Calculated properties

- Ni2In3 in P-3m1, Mg substituting for Ni, 1 in 12: LDA (remark: doubtful: it includes the strain energy of another functional's geometry) substitution energy E$_{sub}$ 0.7 eV